First-principles data

[DFT (PBE)] iron(II) chromate, freestanding sheet, ΔL/L0 = +3% along the in-plane direction orthogonal to a shortest lattice vector, other dimensions clamped: electronic DOS in a window of about ±0.2 eV centered on the Fermi energy = 0.989 states/eV per atom, spin polarization around the Fermi energy = -22.29 %, largest atomic spin magnetic moment = 2.142 μB, ΔE vs. the undeformed cell = 6.876 meV per atom, uniaxial stress (tension positive) = 3.170 N/m
[DFT-LDA] hexagonal dicobalt silicide in P6₃/mmc: electronic DOS in a window of about ±0.2 eV centered on the Fermi energy = 0.916 states/eV per atom
[r2SCAN meta-GGA] cubic PtVSi in F4̄3m: electronic DOS in a window of about ±0.2 eV centered on the Fermi energy = 0.655 states/eV per atom, average band velocity magnitude at EF = 1.849 10⁵ m/s, spin polarization around the Fermi energy = 100 %, largest atomic spin magnetic moment = 1.118 μB
[DFT (PBE)] hcp Mg in P63/mmc, +2.25% uniaxial strain along [11-20]: electronic DOS in a window of about ±0.2 eV centered on the Fermi energy = 0.418 states/eV per atom
[rev-vdW-DF2] hexagonal HgPbSe₂ in P6̄m2 (remark: doubtful): electronic DOS in a window of about ±0.2 eV centered on the Fermi energy = 0.176 states/eV per atom
[r2SCAN meta-GGA] rhombohedral TaBGe₂ in R3m: electronic DOS in a window of about ±0.2 eV centered on the Fermi energy = 0.275 states/eV per atom, average band velocity magnitude at EF = 8.026 10⁵ m/s
[DFT (PBEsol)] trigonal NiPtMn in P3m1 (remark: not the ground state; doubtful): electronic DOS in a window of about ±0.2 eV centered on the Fermi energy = 1.194 states/eV per atom
[r²SCAN+rVV10] VOTe in Pmn21: electronic DOS in a window of about ±0.2 eV centered on the Fermi energy = 0.481 states/eV per atom, spin polarization around the Fermi energy = 52.51 %, largest atomic spin magnetic moment = 1.959 μB